When Tl2GeBr4Cl2 in Imm2 is calculated with rev-vdW-DF2, the density is 5.63 g/cm³ and the energy above competing phases is 22 meV/atom. We ran r2SCAN+rVV10 on LiInCl2 in I4/mcm, tetragonal and found that its density is 3.50 g/cm³, its energy above competing phases is 53 meV/atom and its cohesive energy is 3.24 eV/atom. When HfRuSi in Ima2 is calculated with r²SCAN, the density is 11.00 g/cm³, the energy above competing phases is -105 meV/atom, the cohesive energy is 6.77 eV/atom and the states at Fermi level is 0.32 per eV per atom. We ran r²SCAN on Be4BAs in I41/amd, tetragonal and found that its density is 3.29 g/cm³, its energy above competing phases is 69 meV/atom, its cohesive energy is 4.07 eV/atom and its states at Fermi level is 0.03 per eV per atom. When KMnF5 in P4/mmm is calculated with r²SCAN, the density is 2.89 g/cm³, the energy above competing phases is 49 meV/atom and the cohesive energy is 4.05 eV/atom. We ran r2SCAN+rVV10 on Hf5Ir3B in P63/mcm and found that its density is 15.98 g/cm³, its energy above competing phases is 137 meV/atom, its cohesive energy is 7.74 eV/atom and its states at Fermi level is 0.89 per eV per atom. We ran r²SCAN on rhodium oxyhydroxide (RhO2H) in P212121, orthorhombic and found that its density is 6.90 g/cm³ and its energy above competing phases is -68 meV/atom. In experiments on NbCl4 (C2/m), the density is 3.14 g/cm³. We ran r2SCAN+rVV10 on niobium tetrachloride (NbCl4) in C2/m, monoclinic and found that its density is 3.21 g/cm³, its energy above competing phases is -16 meV/atom and its cohesive energy is 4.02 eV/atom. When CsRb4AgBi2 in R-3m, rhombohedral is calculated with r2SCAN+rVV10, the density is 4.83 g/cm³ and the cohesive energy is 2.01 eV/atom. Experiment gives MnO(OH) (phase not stated) a density of 4.3 g/cm³. We ran r2SCAN+rVV10 on manganese oxyhydroxide (MnO(OH)) in Cm, monoclinic and found that its density is 4.01 g/cm³, its energy above competing phases is 40 meV/atom and its cohesive energy is 4.59 eV/atom. When KZn4P3 in R-3m, rhombohedral is calculated with r²SCAN, the density is 4.10 g/cm³ and the cohesive energy is 2.52 eV/atom. When CuBS2 in R-3m, rhombohedral is calculated with r2SCANh, the density is 4.64 g/cm³ and the energy above competing phases is 749 meV/atom. When LiGe2N3 in Cmc21, orthorhombic is calculated with GGA-PBE, the density is 4.71 g/cm³, the energy above competing phases is -128 meV/atom and the cohesive energy is 4.45 eV/atom. When Mn4NCl5 in I-4 is calculated with r2SCAN+U+rVV10, the density is 2.84 g/cm³ and the energy above competing phases is 151 meV/atom. We ran GGA-PBEsol on KTiF5 in I212121 and found that its density is 2.75 g/cm³. We ran GGA-PBE on Tl3GaCl5 in P321, trigonal and found that its density is 4.82 g/cm³ and its cohesive energy is 2.80 eV/atom. When TiPtCu in I4mm, tetragonal is calculated with r²SCAN, the density is 11.80 g/cm³, the cohesive energy is 5.44 eV/atom and the states at Fermi level is 0.48 per eV per atom. We ran r²SCAN on magnesium hexafluorostannate (MgSnF6) in R-3, rhombohedral and found that its density is 3.98 g/cm³, its energy above competing phases is -94 meV/atom and its cohesive energy is 4.45 eV/atom. We ran GGA-PBE on GaZr5O8 in P-4m2 and found that its density is 6.10 g/cm³, its energy above competing phases is 122 meV/atom, its cohesive energy is 7.09 eV/atom and its states at Fermi level is 0.16 per eV per atom. We ran r²SCAN on LaNi4C in P6/mmm, hexagonal and found that its density is 8.42 g/cm³, its energy above competing phases is 76 meV/atom, its cohesive energy is 5.21 eV/atom and its states at Fermi level is 0.76 per eV per atom. When MgZrIn2 in I4/mmm, tetragonal is calculated with r²SCAN, the density is 6.51 g/cm³, the energy above competing phases is 97 meV/atom, the cohesive energy is 3.33 eV/atom and the states at Fermi level is 0.49 per eV per atom. We ran r2SCAN+U on Al2V6O9 in C2/m, monoclinic and found that its density is 5.02 g/cm³ and its energy above competing phases is 170 meV/atom. When Li3Mn4O8 in C2/m is calculated with r²SCAN, the density is 4.28 g/cm³ and the cohesive energy is 4.84 eV/atom. We ran GGA-PBE on CsAg in Fm-3m, cubic and found that its density is 3.44 g/cm³, its energy above competing phases is 90 meV/atom and its cohesive energy is 1.53 eV/atom. We ran r²SCAN on ordered Sc0.25Ga0.75N in Pm-3m, cubic and found that its density is 6.45 g/cm³, its energy above competing phases is 439 meV/atom and its cohesive energy is 4.56 eV/atom. In the lab, MgF2 (P42/mnm) shows a cohesive energy of 4.91 eV per atom (heats of formation). In the lab, MgF2 (sellaite, P42/mnm) shows a density of 3.177 g/cm³ (X-ray). When magnesium fluoride (MgF2) in Im-3m, cubic is calculated with GGA-PBE, the density is 1.06 g/cm³, the energy above competing phases is 140 meV/atom and the cohesive energy is 4.65 eV/atom. In experiments on MgSb2O6 (bystromite, P42/mnm), the density is 5.7 g/cm³. When magnesium antimonate (MgSb2O6) in P-31m, trigonal is calculated with r²SCAN, the density is 5.75 g/cm³, the energy above competing phases is 72 meV/atom and the cohesive energy is 4.53 eV/atom. We ran r2SCAN+U on CePa2O7 in R-3m, rhombohedral and found that its density is 8.76 g/cm³. When Si3H2(NH2)NCl6 in P1, triclinic is calculated with r2SCAN+D4, the density is 1.82 g/cm³. When Cs3FeS3 in R3m is calculated with r²SCAN, the density is 3.50 g/cm³, the energy above competing phases is 175 meV/atom and the cohesive energy is 3.25 eV/atom. When AgAsS2 (smithite, C2/c) is measured, the density is 4.88 g/cm³. We ran GGA-PBE on AgAsS2 in C2/c, monoclinic and found that its density is 4.87 g/cm³ and its cohesive energy is 2.99 eV/atom. When NaLi2FeAs2 in I-42d, tetragonal is calculated with r²SCAN, the density is 3.52 g/cm³, the energy above competing phases is 73 meV/atom and the cohesive energy is 2.95 eV/atom.